Computed values

| formula | space group | system | functional | remark | result |
|---|---|---|---|---|---|
| w-AlN | - | titanium substituting for aluminum, charge 0, spin 1/2, about Cs symmetry, nucleus: Al with 4 N at 1.88 to 1.90 Å, 3.03 Å from the atom with the most spin, mean of 2 alike | HSE06 | - | quadrupole coupling eQVzz/h of ²⁷Al -1.80 MHz; field-gradient asymmetry η 0.60; net spin on the atom (in its Voronoi cell) 0.004 electrons; net s spin on the atom (in its PAW sphere) 0.002 electrons; net p spin on the atom (in its PAW sphere) 0.001 electrons; net d spin on the atom (in its PAW sphere) 0.001 electrons |
| alpha-Al2O3 | R-3c | fluorine–chlorine complex (F_O–Cl_O), charge -1, spin 1/2, about C1 symmetry, nucleus: Al with 5 O at 1.83 to 2.23 Å, 2.44 Å from the atom with the most spin | PBEsol on HSE06 geometries | this charge is never the stable one | quadrupole coupling eQVzz/h of ²⁷Al -14.0 MHz; net spin on the atom (in its Voronoi cell) 0.236 electrons |